Relaxed structures from a DFT study of the In vacancy at the In core of the Lomer edge dislocation in InP (F-43m)

They can include metastable forms and reference structures, such as a clean host or a free molecule. Learned potentials proposed many of the starting structures, and made any amorphous part.

The defect in the dipole's cell (In279P280, charge +1), relaxed in r2SCAN:
559
Lattice="20.6708 -20.9767 -2.0937 20.6722 20.9767 2.0832 0 0 16.707" pbc="T T T"
P 11.049 -5.407 -0.268
In 9.006 -6.909 -0.058
In 13.117 -6.897 -0.068
In 12.432 -1.363 -0.059
In 20.701 -18.755 -0.005
P 22.864 -17.255 -0.01
P 18.735 -17.194 -0.005
In 21.272 -12.771 -0.006
In 25.404 -12.802 -0.006
In 17.211 -12.651 -0.001
In 13.139 -12.469 -0.002
P 27.555 -11.35 -0.008
P 23.353 -11.262 -0.006
P 19.284 -11.204 -0.005
P 11.024 -11.116 0.004
P 15.227 -11.1 0.004
In 17.229 -6.855 -0.001
In 21.213 -6.74 -0.009
In 25.366 -6.731 -0.008
In 29.592 -6.655 -0.008
In 33.801 -6.656 -0.007
P 15.139 -5.452 0.017
P 6.981 -5.436 0.039
P 19.127 -5.22 -0.009
P 23.236 -5.219 -0.008
P 27.418 -5.174 -0.007
P 35.977 -5.176 -0.01
P 31.696 -5.07 -0.008
In 1.565 -0.755 0.008
In 16.319 -0.847 0.006
In 20.474 -0.764 -0.004
In 24.685 -0.734 -0.006
In 28.954 -0.652 -0.009
In 34.433 -0.653 -0.009
In 38.7 -0.731 -0.011
In 5.711 -0.831 0.052
In 9.724 -1.04 0.22
P 13.085 -8.268 2.046
In 11.006 -4.126 2.018
P 20.225 -20.197 2.083
In 23.126 -15.78 2.08
In 19.007 -15.734 2.086
P 25.287 -14.32 2.078
P 21.116 -14.243 2.082
P 17.112 -14.077 2.088
In 19.303 -9.762 2.084
In 23.372 -9.758 2.082
In 27.553 -9.798 2.081
In 11.03 -9.703 2.079
In 15.194 -9.662 2.065
P 8.963 -8.276 2.051
P 17.271 -8.26 2.089
P 25.454 -8.254 2.08
P 21.313 -8.22 2.08
P 29.621 -8.214 2.08
In 7.008 -3.993 2.13
In 15.009 -4.024 2.097
In 18.913 -3.767 2.087
In 23.023 -3.737 2.083
In 27.269 -3.66 2.082
In 36.114 -3.661 2.079
In 31.693 -3.514 2.08
P 9.051 -2.59 2.087
P 12.968 -2.608 2.079
P 5.218 -2.269 2.11
P 16.794 -2.279 2.088
P 20.882 -2.214 2.083
P 25.046 -2.203 2.083
P 38.337 -2.201 2.078
P 29.361 -2.111 2.08
P 34.023 -2.111 2.08
In 8.52 2.038 2.111
In 13.513 1.972 2.073
In 4.211 2.191 2.092
In 17.828 2.18 2.083
In 22.012 2.216 2.083
In 26.093 2.252 2.082
In 37.296 2.253 2.079
In 29.916 2.749 2.083
In 33.471 2.748 2.078
P 11.019 3.203 2.083
P 6.468 3.607 2.078
P 15.559 3.575 2.066
P 19.849 3.714 2.082
P 23.98 3.778 2.082
P 27.809 4.068 2.084
P 35.578 4.069 2.078
P 31.694 4.465 2.082
In 8.948 8.02 2.09
In 13.1 8.014 2.088
In 17.314 8.165 2.086
In 21.45 8.204 2.083
In 25.509 8.323 2.087
In 29.586 8.505 2.082
P 11.026 9.605 2.086
P 15.165 9.622 2.086
P 19.366 9.71 2.083
P 23.44 9.775 2.083
P 27.494 9.873 2.087
In 25.523 14.131 2.083
In 17.358 14.242 2.084
In 21.516 14.235 2.081
P 19.492 15.756 2.083
P 23.616 15.758 2.078
P 11.018 -5.524 4.125
In 27.53 11.307 4.149
In 20.696 -18.752 4.173
P 22.857 -17.251 4.17
P 18.73 -17.191 4.176
In 21.268 -12.77 4.171
In 25.404 -12.808 4.169
In 17.192 -12.628 4.165
In 13.133 -12.45 4.171
P 27.555 -11.354 4.168
P 23.352 -11.265 4.169
P 19.28 -11.202 4.172
P 11.023 -11.088 4.171
P 15.211 -11.066 4.158
In 8.954 -6.916 4.172
In 13.095 -6.909 4.167
In 17.207 -6.834 4.173
In 21.216 -6.744 4.17
In 25.369 -6.734 4.169
In 29.592 -6.657 4.168
In 33.795 -6.658 4.169
P 6.93 -5.443 4.181
P 15.117 -5.44 4.177
P 19.135 -5.229 4.173
P 23.242 -5.224 4.17
P 27.421 -5.176 4.169
P 35.966 -5.177 4.167
P 31.693 -5.07 4.168
In 9.663 -1.215 4.201
In 12.4 -1.232 4.181
In 1.553 -0.756 4.181
In 5.71 -0.825 4.195
In 16.337 -0.843 4.179
In 20.488 -0.761 4.173
In 24.693 -0.733 4.172
In 28.959 -0.652 4.169
In 34.428 -0.652 4.169
In 38.692 -0.731 4.167
P 7.938 0.609 4.174
P 14.11 0.601 4.171
P 3.746 0.748 4.179
P 18.296 0.741 4.172
P 22.489 0.777 4.173
P 26.695 0.841 4.171
P 36.693 0.842 4.168
P 30.576 1.375 4.172
P 32.81 1.374 4.168
In 11.024 4.811 4.179
In 6.666 5.107 4.177
In 15.376 5.083 4.163
In 19.59 5.19 4.171
In 23.709 5.239 4.172
In 27.697 5.496 4.173
In 35.692 5.497 4.168
In 31.696 5.812 4.171
P 8.926 6.441 4.173
P 13.123 6.435 4.171
P 17.424 6.643 4.167
P 21.601 6.731 4.17
P 25.603 6.898 4.175
P 29.591 7.129 4.174
P 33.798 7.13 4.173
In 11.025 11.171 4.175
In 15.166 11.174 4.175
In 19.346 11.212 4.172
In 23.422 11.221 4.168
P 17.267 12.719 4.172
P 25.463 12.727 4.171
P 13.1 12.761 4.174
P 21.408 12.756 4.168
In 19.684 17.239 4.175
In 23.781 17.207 4.182
P 21.823 18.766 4.174
P 27.504 9.906 6.243
P 20.226 -20.2 6.259
In 23.124 -15.779 6.259
In 18.997 -15.72 6.26
P 25.285 -14.32 6.26
P 21.113 -14.242 6.26
P 17.102 -14.057 6.259
In 19.303 -9.755 6.258
In 23.375 -9.76 6.257
In 27.554 -9.799 6.255
In 11.024 -9.693 6.262
In 15.212 -9.683 6.26
P 8.928 -8.312 6.262
P 13.11 -8.304 6.261
P 17.271 -8.254 6.26
P 25.455 -8.256 6.257
P 21.318 -8.222 6.258
P 29.621 -8.214 6.256
In 11.023 -4.138 6.263
In 7.04 -4.013 6.263
In 15.005 -4.017 6.261
In 18.918 -3.765 6.26
In 23.027 -3.738 6.258
In 27.272 -3.662 6.258
In 36.113 -3.662 6.255
In 31.693 -3.515 6.257
P 9.069 -2.598 6.264
P 12.975 -2.601 6.262
P 5.241 -2.28 6.264
P 16.802 -2.281 6.261
P 20.889 -2.216 6.259
P 25.049 -2.204 6.259
P 38.336 -2.204 6.254
P 29.363 -2.112 6.257
P 34.022 -2.113 6.257
In 8.518 2.021 6.263
In 13.534 2.007 6.262
In 4.207 2.2 6.265
In 17.838 2.186 6.261
In 22.019 2.221 6.263
In 26.096 2.254 6.26
In 37.292 2.255 6.257
In 29.916 2.751 6.261
In 33.471 2.75 6.257
P 11.024 3.201 6.262
P 6.468 3.606 6.264
P 15.58 3.597 6.261
P 19.858 3.72 6.262
P 23.986 3.784 6.263
P 27.811 4.073 6.263
P 35.576 4.072 6.258
P 31.694 4.468 6.261
In 8.948 8.014 6.263
In 13.101 8.007 6.262
In 17.31 8.153 6.261
In 21.451 8.205 6.258
In 25.523 8.345 6.253
In 29.588 8.526 6.255
P 11.026 9.599 6.262
P 15.164 9.617 6.262
P 19.362 9.703 6.258
P 23.44 9.778 6.257
In 25.509 14.144 6.263
In 17.345 14.238 6.261
In 21.494 14.228 6.262
P 23.577 15.744 6.264
P 19.471 15.751 6.261
In 20.699 -18.754 8.345
P 22.863 -17.255 8.348
P 18.733 -17.192 8.345
In 21.266 -12.768 8.347
In 25.401 -12.8 8.344
P 27.554 -11.35 8.345
P 23.349 -11.26 8.348
P 19.278 -11.201 8.346
In 17.207 -6.835 8.347
In 21.216 -6.744 8.347
In 25.369 -6.735 8.346
In 29.592 -6.657 8.345
In 33.795 -6.658 8.345
P 6.93 -5.444 8.345
P 15.117 -5.44 8.345
P 19.135 -5.229 8.347
P 23.242 -5.224 8.347
P 27.421 -5.176 8.347
P 35.966 -5.178 8.344
P 31.694 -5.07 8.345
In 9.664 -1.215 8.328
In 12.401 -1.232 8.343
In 1.554 -0.758 8.35
In 5.71 -0.825 8.332
In 16.337 -0.843 8.344
In 20.488 -0.762 8.347
In 24.693 -0.734 8.348
In 28.958 -0.654 8.346
In 34.428 -0.654 8.345
In 38.692 -0.732 8.342
P 18.296 0.741 8.349
P 22.489 0.774 8.349
P 26.695 0.839 8.347
P 36.692 0.84 8.344
P 30.576 1.372 8.348
P 32.809 1.371 8.343
In 11.024 4.811 8.345
In 23.719 5.253 8.348
In 27.699 5.507 8.348
In 35.689 5.507 8.343
In 31.695 5.822 8.345
P 21.604 6.736 8.35
P 25.612 6.919 8.349
P 29.592 7.143 8.346
P 33.796 7.143 8.345
In 11.023 11.169 8.349
In 15.161 11.172 8.35
In 19.337 11.207 8.347
In 23.411 11.219 8.348
In 27.501 11.286 8.346
P 17.26 12.716 8.349
P 21.394 12.749 8.348
P 25.444 12.721 8.347
In 19.684 17.238 8.349
In 23.794 17.215 8.347
P 21.824 18.762 8.348
In 17.192 -12.627 8.353
In 13.133 -12.449 8.351
P 11.023 -11.087 8.353
P 15.211 -11.065 8.363
In 8.954 -6.916 8.353
In 13.095 -6.909 8.356
P 11.018 -5.525 8.399
P 7.938 0.609 8.353
P 14.11 0.601 8.353
P 3.746 0.748 8.351
In 6.665 5.108 8.351
In 15.378 5.085 8.359
In 19.593 5.193 8.352
P 8.925 6.441 8.352
P 13.124 6.435 8.353
P 17.426 6.645 8.356
P 13.097 12.761 8.35
P 20.235 -20.199 10.436
In 23.127 -15.777 10.434
In 19.008 -15.732 10.433
P 25.283 -14.312 10.434
P 21.116 -14.242 10.435
P 17.112 -14.076 10.43
In 19.303 -9.761 10.434
In 23.371 -9.756 10.436
In 27.553 -9.796 10.433
In 11.03 -9.703 10.445
P 17.27 -8.259 10.432
P 25.453 -8.253 10.436
P 21.312 -8.219 10.438
P 29.621 -8.213 10.434
In 7.008 -3.993 10.396
In 15.01 -4.025 10.425
In 18.913 -3.768 10.433
In 23.023 -3.738 10.434
In 27.269 -3.661 10.435
In 36.114 -3.662 10.432
In 31.693 -3.515 10.434
P 9.05 -2.591 10.441
P 12.968 -2.609 10.444
P 5.218 -2.269 10.417
P 16.794 -2.28 10.434
P 20.882 -2.216 10.436
P 25.046 -2.204 10.436
P 38.337 -2.203 10.431
P 29.362 -2.112 10.434
P 34.024 -2.113 10.434
In 8.521 2.038 10.417
In 13.514 1.973 10.45
In 4.21 2.191 10.437
In 17.829 2.181 10.438
In 22.014 2.219 10.436
In 26.093 2.254 10.434
In 37.294 2.255 10.431
In 33.471 2.75 10.43
In 29.916 2.75 10.435
P 11.02 3.204 10.442
P 19.85 3.716 10.441
P 23.982 3.782 10.433
P 27.81 4.071 10.433
P 35.577 4.071 10.428
P 31.694 4.468 10.43
In 8.947 8.02 10.436
In 13.1 8.014 10.437
In 17.315 8.166 10.439
In 21.453 8.208 10.439
In 25.524 8.346 10.443
In 29.588 8.526 10.437
P 11.025 9.604 10.439
P 15.165 9.622 10.44
P 19.367 9.711 10.44
P 23.442 9.781 10.441
P 27.505 9.907 10.45
In 25.509 14.143 10.431
In 17.345 14.238 10.437
In 21.494 14.228 10.434
P 23.577 15.744 10.431
P 19.471 15.751 10.437
In 15.194 -9.662 10.456
P 8.964 -8.276 10.475
P 13.085 -8.268 10.477
In 11.006 -4.127 10.506
P 6.467 3.606 10.45
P 15.56 3.576 10.455
In 9.725 -1.048 12.312
In 20.703 -18.753 12.523
P 22.866 -17.254 12.522
P 18.736 -17.193 12.524
In 21.272 -12.77 12.524
In 25.404 -12.799 12.523
In 17.211 -12.65 12.519
In 13.139 -12.469 12.525
P 23.352 -11.26 12.524
P 27.555 -11.349 12.522
P 19.283 -11.204 12.522
P 11.024 -11.116 12.521
P 15.227 -11.1 12.518
In 17.228 -6.855 12.522
In 21.213 -6.74 12.527
In 25.366 -6.732 12.524
In 29.592 -6.655 12.522
In 33.801 -6.656 12.523
P 15.139 -5.451 12.507
P 6.982 -5.435 12.488
P 19.127 -5.221 12.529
P 23.236 -5.219 12.526
P 27.418 -5.175 12.525
P 35.977 -5.176 12.522
P 31.696 -5.07 12.522
In 1.565 -0.755 12.522
In 5.713 -0.831 12.475
In 16.319 -0.847 12.515
In 20.475 -0.763 12.522
In 24.685 -0.733 12.524
In 28.955 -0.652 12.522
In 34.432 -0.653 12.522
In 38.7 -0.731 12.518
P 3.759 0.744 12.535
P 18.276 0.734 12.53
P 22.477 0.773 12.525
P 26.688 0.839 12.522
P 36.699 0.84 12.52
P 30.576 1.373 12.523
P 32.81 1.372 12.518
In 11.021 4.827 12.519
In 6.663 5.123 12.528
In 15.38 5.101 12.525
In 19.59 5.193 12.527
In 23.709 5.24 12.522
In 27.697 5.496 12.523
In 35.692 5.498 12.517
In 31.696 5.812 12.519
P 13.123 6.444 12.527
P 8.924 6.451 12.527
P 17.429 6.653 12.528
P 21.602 6.732 12.526
P 25.603 6.899 12.521
P 29.591 7.129 12.517
P 33.798 7.13 12.516
In 11.025 11.173 12.527
In 15.166 11.176 12.528
In 19.348 11.216 12.528
In 23.423 11.223 12.53
In 27.53 11.307 12.544
P 17.267 12.72 12.528
P 25.463 12.728 12.524
P 13.1 12.763 12.528
P 21.41 12.758 12.529
In 19.684 17.238 12.523
In 23.781 17.206 12.513
P 21.823 18.765 12.523
In 9.006 -6.91 12.583
In 13.118 -6.898 12.592
In 12.435 -1.364 12.583
P 14.055 0.548 12.566
P 7.919 0.622 12.558
P 11.05 -5.409 12.791
P 20.235 -20.199 14.61
In 23.128 -15.778 14.611
In 19.008 -15.732 14.613
P 25.284 -14.312 14.611
P 21.117 -14.243 14.612
P 17.113 -14.074 14.612
In 19.312 -9.765 14.613
In 23.376 -9.758 14.613
In 27.555 -9.796 14.611
In 11.029 -9.742 14.616
In 15.243 -9.724 14.615
P 8.929 -8.36 14.616
P 13.126 -8.365 14.616
P 17.278 -8.264 14.614
P 25.456 -8.253 14.612
P 21.318 -8.221 14.613
P 29.622 -8.212 14.611
In 6.929 -4.182 14.617
P 10.821 -4.128 14.614
In 14.935 -4.111 14.616
In 18.832 -3.762 14.613
In 22.988 -3.734 14.612
In 27.256 -3.658 14.612
In 36.134 -3.66 14.609
In 31.695 -3.513 14.611
P 12.676 -2.925 14.616
P 16.655 -2.296 14.614
P 5.415 -2.241 14.617
P 20.821 -2.223 14.613
P 25.021 -2.206 14.613
P 38.372 -2.206 14.607
P 29.354 -2.113 14.61
P 34.036 -2.114 14.61
In 13.52 2.023 14.615
In 8.541 2.076 14.616
In 4.22 2.2 14.618
In 17.828 2.186 14.614
In 22.012 2.218 14.613
In 26.092 2.252 14.611
In 37.297 2.254 14.608
In 29.916 2.749 14.612
In 33.471 2.748 14.607
P 11.026 3.225 14.615
P 6.469 3.62 14.617
P 15.571 3.598 14.614
P 19.85 3.717 14.615
P 23.98 3.779 14.611
P 27.809 4.068 14.611
P 35.578 4.069 14.606
P 31.694 4.465 14.608
In 8.949 8.023 14.616
In 13.099 8.017 14.616
In 17.313 8.167 14.616
In 21.45 8.205 14.614
In 25.509 8.323 14.61
In 29.585 8.505 14.609
P 11.026 9.607 14.616
P 15.165 9.623 14.617
P 19.367 9.711 14.615
P 23.44 9.776 14.615
P 27.494 9.873 14.606
In 25.525 14.132 14.613
In 17.358 14.242 14.617
In 21.517 14.236 14.618
P 19.493 15.756 14.616
P 23.617 15.758 14.617
P 14.055 0.547 16.663
P 7.916 0.626 16.676
P 3.759 0.746 16.701
P 18.275 0.734 16.697
P 22.476 0.772 16.7
P 26.688 0.838 16.7
P 36.7 0.84 16.696
P 30.576 1.373 16.701
P 32.81 1.372 16.696
In 11.022 4.826 16.713
In 6.664 5.123 16.706
In 15.38 5.101 16.704
In 19.589 5.192 16.703
In 23.709 5.239 16.701
In 27.695 5.494 16.701
In 35.695 5.496 16.696
In 31.696 5.809 16.698
P 13.123 6.443 16.705
P 8.925 6.45 16.705
P 17.429 6.653 16.703
P 21.602 6.731 16.702
P 25.603 6.899 16.702
P 29.591 7.125 16.699
P 33.8 7.127 16.698
In 11.026 11.173 16.706
In 15.166 11.176 16.705
In 19.345 11.214 16.703
In 23.416 11.218 16.702
In 27.489 11.25 16.7
P 17.268 12.72 16.704
P 25.46 12.723 16.701
P 13.101 12.763 16.705
P 21.408 12.756 16.702
In 19.731 17.242 16.703
In 23.877 17.218 16.701
P 21.903 18.764 16.702
